1. Al3GaTe4 in Pm-3m: r²SCAN computed band gap 0.00 eV
2. Au3N in Pm-3m, #221: r²SCAN formation energy per atom 0.83 eV per atom
3. β-GaSe in P63/mmc, -1.5% uniaxial strain along [1-100]: r2SCAN+D3(BJ) cell length a 3.715 Å, c 16.16 Å, theoretical density 5.064 g/cm3, mean NN distance 2.436 Å, shortest Se nearest-neighbour distance 2.443 Å, longest Se bond length in the first coordination shell 2.453 Å; vs observed: unstrained GaSe (hexagonal, P63/mmc): density 5.03 g/cm³; unstrained GaSe (β (GaS type), P63/mmc): a = 3.755 Å (β assignment uncertain)
4. Y4MoAl3 in I4/mmm, #139, at the lattice parameters of Sc4MoAl3: HSE near-Fermi-level density of states (DOS, window half-width ≈ 0.2 eV) 0.362 states/eV per atom
5. Pd2Si3 in P6_3/mmc, #194: GGA-PBEsol near-Fermi-level density of states (DOS, window half-width ≈ 0.2 eV) 0.271 states/eV per atom
6. Mg5O2Te3 in I-4m2, #119: LDA (remark: doubtful) relative permittivity εr (electronic contribution, averaged over directions) 5.862, long-wavelength index of refraction (isotropic average) 2.421, signed birefringence (nε − nω) -0.012
7. InGa3N2As2 in R3m, #160: PET-OMat-S (machine-learned potential) Hill-averaged shear modulus GH 29.21 GPa, VRH Young's modulus 77.56 GPa, elastic stiffness constant C11 102.3 GPa, elastic stiffness constant C12 49.18 GPa, elastic stiffness constant C13 56.64 GPa, elastic stiffness constant C33 165.5 GPa
8. InGa2Al2As5 in I-4m2, #119, +3% uniaxial deformation along [110], cell otherwise fixed: GGA-PBEsol strain energy 6.633 meV/atom, σ (uniaxial, tension positive) 2.947 GPa